Pd2Ta5 (space group I4/mmm, tetragonal)
functional: DFT-PBEsol
remark: without LO-TO splitting
highest phonon wavenumber at q = 0 (without LO–TO splitting): 191 cm-1

CdZnTe2 (space group Pmm2), +1% biaxial strain in the (001) plane
functional: hybrid DFT (HSE06)
longest Te bond length in the first coordination shell: 2.830 Å
strain along the (001) plane normal: -1.178 %

half-Heusler LiMgSb (space group F-43m)
functional: DFT-PBEsol
remark: without LO-TO splitting
highest phonon wavenumber at q = 0 (without LO–TO splitting): 278 cm-1

ClHLi2O (space group P4mm, tetragonal)
functional: r2SCAN+D3(BJ)
average volume per atom: 11.1 Å^3/atom